DFT (PBE) gives a neutral vacancy on the Sn sublattice (V<sub>Sn</sub>) in trigonal PdInSn [P3m1] (27-site supercell) a mean outward NN displacement Δr around the defect of -0.391 Å and a largest displacement magnitude among host-lattice atoms of 0.849 Å. PBE+D3(BJ) gives a neutral Se vacancy in HfSe2 [P-3m1] (under -1.5% of biaxial strain in the (0001) plane, 27-atom cell) a mean outward NN displacement Δr around the defect of 0.281 Å and a largest displacement magnitude among host-lattice atoms of 0.281 Å. DFT (PBE) predicts that a neutral Al-on-Cu antisite defect (Al<sub>Cu</sub>) in tetragonal RhCuAl<sub>4</sub> [I422] (24-site supercell) has a mean outward NN displacement Δr around the defect of 0.073 Å and a largest displacement magnitude among host-lattice atoms of 0.123 Å. DFT (r2SCAN) gives a neutral O vacancy (next to 1 Sn and 1 Zr) in Ba2ZrSnO6 [P4/mmm] (30-atom cell) a mean outward NN displacement Δr around the defect of -0.043 Å and a largest displacement magnitude among host-lattice atoms of 0.299 Å. DFT (PBEsol) gives a neutral Sb-on-Ga antisite defect (Sb<sub>Ga</sub>) (site 2 of 4) in triclinic Ga<sub>4</sub>Al<sub>2</sub>P<sub>5</sub>Sb [P1] (24-site supercell) a mean outward NN displacement Δr around the defect of 0.216 Å and a largest displacement magnitude among host-lattice atoms of 0.441 Å. DFT (r2SCAN) gives a neutral vacancy on the Mg sublattice (V<sub>Mg</sub>) (site 2 of 3) in monoclinic Mg<sub>5</sub>ZnS<sub>6</sub> [C2/m] (24-site supercell) a mean outward NN displacement Δr around the defect of 0.059 Å and a largest displacement magnitude among host-lattice atoms of 0.089 Å. DFT (r2SCAN) gives a neutral Pt vacancy in PtPd2 [P-3m1] (24-atom cell) a mean outward NN displacement Δr around the defect of -0.039 Å and a largest displacement magnitude among host-lattice atoms of 0.087 Å. PBE+D3(BJ) predicts that a neutral vacancy on the Se sublattice (V<sub>Se</sub>) (site 3 of 3) in trigonal ordered MoSe<sub>1.5</sub>Te<sub>0.5</sub> [P3m1] (24-site supercell) has a mean outward NN displacement Δr around the defect of -0.038 Å and a largest displacement magnitude among host-lattice atoms of 0.042 Å. DFT (PBEsol) gives a neutral vacancy on the Sb sublattice (V<sub>Sb</sub>) in tetragonal ordered In<sub>0.5</sub>Al<sub>0.5</sub>Sb [P-4m2] ((001)-oriented, in-plane biaxial strain of +1%, supercell size 32 atoms) a mean outward NN displacement Δr around the defect of -0.206 Å and a largest displacement magnitude among host-lattice atoms of 0.725 Å. DFT (PBE) predicts that a neutral vacancy on the Ag sublattice (V<sub>Ag</sub>) in L12 Ag<sub>3</sub>Au [Pm-3m] (32-site supercell) has a mean outward NN displacement Δr around the defect of -0.038 Å and a largest displacement magnitude among host-lattice atoms of 0.051 Å. DFT (PBE) predicts that a neutral vacancy on the In sublattice (V<sub>In</sub>) in orthorhombic CdInAlO<sub>4</sub> [Imma] (28-site supercell) has a mean outward NN displacement Δr around the defect of 0.125 Å and a largest displacement magnitude among host-lattice atoms of 0.187 Å. DFT (PBE) gives a neutral vacancy on the Mg sublattice (V<sub>Mg</sub>) in trigonal Cd<sub>4</sub>Mg<sub>2</sub>S<sub>3</sub>Se<sub>3</sub> [P-3m1] (36-site supercell) a mean outward NN displacement Δr around the defect of 0.160 Å and a largest displacement magnitude among host-lattice atoms of 0.233 Å. DFT (PBE) predicts that a neutral vacancy on the As sublattice (V<sub>As</sub>) (site 3 of 7) in monoclinic GaAl<sub>6</sub>As<sub>7</sub> [Cm] (42-site supercell) has a mean outward NN displacement Δr around the defect of -0.220 Å and a largest displacement magnitude among host-lattice atoms of 0.664 Å. DFT (PBE) predicts that a neutral vacancy on the Ge sublattice (V<sub>Ge</sub>) in trigonal Zr<sub>3</sub>Ag<sub>4</sub>Ge<sub>2</sub> [P31m] (27-site supercell) has a mean outward NN displacement Δr around the defect of -0.072 Å and a largest displacement magnitude among host-lattice atoms of 0.419 Å. DFT (PBE) predicts that a neutral N vacancy (next to 3 Hf and 3 Ti) in HfTi2N3 [P-3m1] (24-atom cell) has a mean outward NN displacement Δr around the defect of 0.038 Å and a largest displacement magnitude among host-lattice atoms of 0.067 Å. DFT (PBEsol) predicts that a neutral Cd-on-Hg antisite defect (Cd<sub>Hg</sub>) in trigonal ordered Cd<sub>0.25</sub>Hg<sub>0.25</sub>Zn<sub>0.5</sub>S [P3m1] (32-site supercell) has a mean outward NN displacement Δr around the defect of -0.024 Å and a largest displacement magnitude among host-lattice atoms of 0.044 Å. DFT (LDA) predicts that a neutral vacancy on the Zr sublattice (V<sub>Zr</sub>) in rhombohedral HfZrCN [R3m] (28-site supercell) has a mean outward NN displacement Δr around the defect of 0.106 Å and a largest displacement magnitude among host-lattice atoms of 0.124 Å. DFT (PBE) predicts that a neutral vacancy on the Br sublattice (V<sub>Br</sub>) in rhombohedral ordered AgCl<sub>0.5</sub>Br<sub>0.5</sub> [R-3m] (28-atom supercell under -1.5% (0001) biaxial strain ({111} of the parent cubic lattice)) has a mean outward NN displacement Δr around the defect of 0.489 Å and a largest displacement magnitude among host-lattice atoms of 0.629 Å. DFT (PBE) gives a neutral Ge vacancy (site 3 of 3) in Sn5SiGe6 [P31m] (36-atom cell) a mean outward NN displacement Δr around the defect of -0.190 Å and a largest displacement magnitude among host-lattice atoms of 0.555 Å. DFT (PBE) gives a neutral Cd-on-Na antisite defect (Cd<sub>Na</sub>) in tetragonal Na<sub>2</sub>Li<sub>4</sub>CdCl<sub>8</sub> [I4/mmm] (30-site supercell) a mean outward NN displacement Δr around the defect of 0.086 Å and a largest displacement magnitude among host-lattice atoms of 0.726 Å. DFT (PBE) predicts that a neutral Ge vacancy in Zr3Ge3N8 [R3] (28-atom cell) has a mean outward NN displacement Δr around the defect of 0.502 Å and a largest displacement magnitude among host-lattice atoms of 0.950 Å. DFT (PBEsol) predicts that a neutral vacancy on the Ti sublattice (V<sub>Ti</sub>) in orthorhombic perovskite BaTiO<sub>3</sub> ((001)-oriented, in-plane biaxial strain of -2.4%, supercell size 30 atoms) has a mean outward NN displacement Δr around the defect of 0.162 Å and a largest displacement magnitude among host-lattice atoms of 0.276 Å. DFT (PBE) gives a neutral vacancy on the Ge sublattice (V<sub>Ge</sub>) in rhombohedral ordered RuGe<sub>0.25</sub>Si<sub>0.75</sub> [R3] (32-site supercell) a mean outward NN displacement Δr around the defect of -0.068 Å and a largest displacement magnitude among host-lattice atoms of 0.138 Å. PBE+D3(BJ) predicts that a neutral vacancy on the Te sublattice (V<sub>Te</sub>) in rhombohedral ordered In<sub>0.5</sub>Ga<sub>0.5</sub>Se<sub>0.5</sub>Te<sub>0.5</sub> [R3m] (28-atom supercell, +1% in-plane biaxial strain, (0001)-oriented in the ordered crystal's frame) has a mean outward NN displacement Δr around the defect of -0.405 Å and a largest displacement magnitude among host-lattice atoms of 0.485 Å. DFT (PBEsol) gives a neutral Ti vacancy in ZrTiSi4 [Amm2] (30-atom cell) a mean outward NN displacement Δr around the defect of -0.091 Å and a largest displacement magnitude among host-lattice atoms of 0.155 Å. DFT (PBEsol) predicts that a neutral vacancy on the In sublattice (V<sub>In</sub>) in monoclinic Ag<sub>9</sub>In<sub>2</sub>Sn [P2/m] (24-site supercell) has a mean outward NN displacement Δr around the defect of -0.049 Å and a largest displacement magnitude among host-lattice atoms of 0.080 Å. PBE+D3(BJ) predicts that a neutral Te-on-Se antisite defect (Te<sub>Se</sub>) (site 2 of 2) in trigonal ordered SnS<sub>0.5</sub>SeTe<sub>0.5</sub> [P3m1] (24-site supercell) has a mean outward NN displacement Δr around the defect of 0.030 Å and a largest displacement magnitude among host-lattice atoms of 0.057 Å. PBE+D3(BJ) predicts that a neutral vacancy on the S sublattice (V<sub>S</sub>) (site 5 of 6) in monoclinic TaMo<sub>3</sub>S<sub>6</sub>Se<sub>2</sub> [Pm] (24-site supercell) has a mean outward NN displacement Δr around the defect of -0.017 Å and a largest displacement magnitude among host-lattice atoms of 0.062 Å. DFT (PBEsol) predicts that a neutral vacancy on the Zn sublattice (V<sub>Zn</sub>) (site 1 of 5) in monoclinic ordered ZnSe<sub>0.4</sub>Te<sub>0.6</sub> [Cm] (30-site supercell) has a mean outward NN displacement Δr around the defect of -0.081 Å and a largest displacement magnitude among host-lattice atoms of 0.275 Å. DFT (PBE) predicts that a neutral vacancy (V<sub>Cu</sub>) in cubic Cu [Fm-3m] (27-site supercell) has a mean outward NN displacement Δr around the defect of -0.024 Å and a largest displacement magnitude among host-lattice atoms of 0.024 Å. DFT (PBEsol) gives a neutral Zn-on-Cd antisite (site 2 of 2) in CdZn2O3 [Cm] (36-atom cell) a mean outward NN displacement Δr around the defect of -0.183 Å and a largest displacement magnitude among host-lattice atoms of 0.195 Å. DFT (PBEsol) gives a neutral vacancy on the F sublattice (V<sub>F</sub>) (next to 3 F, 2 Lu and 1 Y) in monoclinic YLuF<sub>6</sub> [P2/m] (32-site supercell) a mean outward NN displacement Δr around the defect of -0.050 Å and a largest displacement magnitude among host-lattice atoms of 0.282 Å.